First-principles data

## β-Si<sub>3</sub>N<sub>4</sub>(0001) with 6.0 OH/nm² and 6.0 NH/nm², band of the symmetric C-H stretch of CH3 bonded to N (6 modes per cell) at the reacting site after the step O-H* + Hf(NMe2)4 → O-Hf(NMe2)3* + HNMe2, computational cell 1.5 nm² in area
r2SCAN+rVV10 results
remark: not checked against measurements; the product may have lower forms
out-of-plane IR intensity per cell: 75 km/mol

## hydroxyl-covered monoclinic HfO<sub>2</sub>(001) with 7.6 bridged OH groups per nm², band of the antisymmetric Hf-O stretch of O bonded to three Hf (mixed with the bend of OH bonded to three Hf; antisymmetric Hf-O stretch of OH bonded to two Hf; the 2nd highest in wavenumber of 3 such; one mode per cell) at the reacting site after the step O-H* + HfCl4 → O-HfCl3* + HCl, computational cell 1.1 nm² in area
DFT-PBEsol results
remark: not checked against measurements; the product may have lower forms; less sure, as it couples to atoms that were held
out-of-plane IR intensity per cell: 1.2 km/mol